Calculated properties

RbAgI2 (I-4m2), (100) surface, 9.0 Å film
functional: HSE06 hybrid DFT
surface energy: 0.11 J/m2

orthorhombic FeIrCo4 (110) surface (Pmmm), 8.2-Å-thick slab
functional: DFT (PBEsol)
remark: not the ground state
surface energy: 2.46 J/m2

monoclinic Ta5Pt (100) surface (C2/m), 9.6-Å-thick slab
functional: HISS
remark: doubtful: it includes the strain energy of another functional's geometry
surface energy: 3.95 J/m2

tetragonal Ca9In4 (101) surface (I4/m), 4.9-Å-thick slab
functional: PET-OMat-S (machine-learned potential)
surface energy: 0.46 J/m2

tetragonal Y3Ru2Zn (110) surface (P4/mmm), 9.6-Å-thick slab
functional: r2SCAN+SOC
remark: doubtful: it includes the strain energy of another functional's geometry
surface energy: 1.46 J/m2

lautite (CuAsS) (Pnma), (110) face, 5.3-Å-thick slab
functional: DFT (PBEsol)
surface energy: 0.46 J/m2

rhombohedral Ta4Mo (0001) surface (R-3m), 14.1-Å-thick slab
functional: r2SCAN+rVV10
remark: doubtful: it includes the strain energy of another functional's geometry
surface energy: 3.78 J/m2

rhombohedral KNCO (11-20) surface (R3m), 12.5-Å-thick slab
functional: r2SCAN meta-GGA
surface energy: 0.19 J/m2

Co3PtNi2 (C2/m), (110) surface, 9.7 Å film
functional: DFT (PBEsol)
surface energy: 2.73 J/m2

hexagonal BaMo3Te3 (0001) surface (P63/m), 9.1-Å-thick slab
functional: DFT (PBEsol)
surface energy: 0.82 J/m2

triclinic Cd3Hg2STe4 (010) surface (P1), 6.7-Å-thick slab
functional: HSE06 hybrid DFT
surface energy: 0.22 J/m2

tetragonal TaNb2 (001) surface (I4/mmm), 4.9-Å-thick slab
functional: DFT (PBEsol)
surface energy: 2.50 J/m2

monoclinic Cs2PuO2Cl4 (001) surface (C2/m), 11.8-Å-thick slab
functional: r2SCAN meta-GGA
remark: doubtful: it includes the strain energy of another functional's geometry
surface energy: -0.03 J/m2

rhombohedral BaRhAg2In4 (11-20) surface (R-3m), 11.5-Å-thick slab
functional: HSE06 hybrid DFT
remark: doubtful: it includes the strain energy of another functional's geometry
surface energy: 0.60 J/m2

orthorhombic Ca2SnTe3 (010) surface (Immm), 9.5-Å-thick slab
functional: HSE06 hybrid DFT
surface energy: 0.30 J/m2

monoclinic Ca2ScBiO6 (010) surface (P21/c), 11.5-Å-thick slab
functional: DFT-LDA
remark: doubtful: it includes the strain energy of another functional's geometry
surface energy: 1.41 J/m2